1. Al5Ni2Ba (space group Immm), (011)-oriented surface, Ba-terminated, with Al beneath: r2SCAN meta-GGA work function φ 1.9 eV